First-principles data

Formula & Case & Theory & Remark & Ground-state q_Bader(Ru) [e] & q_Bader(Ru) with the core hole (hole charge included) [e] \\
\hline
bare RuAl(110) surface & surface Ru atom (bonded to 6 Al and 4 Ru, and to W of the adsorbate; 0.1 Å above the adsorbate-free surface's top heavy atom) beside reacted WF6 (split into F4W (on Al and Ru) and 2 × F (on Al and Ru)), coverage 1.00 per nm² & r2SCAN on r2SCAN+rVV10 geometries & other products may be lower & -1.87 & -1.84 \\